{"compound": "α-cristobalite SiO₂(101) surface with 4.9 single silanol groups per nm²", "system": "band of the O-C stretch of CH3 bonded to O (the lower in wavenumber of 2 such; one mode per cell) at the reacting site after the step O-Hf(OMe)3* + H2O → O-Hf(OH)(OMe)2* + MeOH (earlier: Hf(OMe)4 monomer binds at O-H and loses OMe as MeOH), 1.6 nm² supercell", "method": "rev-vdW-DF2", "remark": "such values missed their lab check in r2SCAN+rVV10; the product may have lower forms", "harmonic wavenumber [1/cm]": 1072}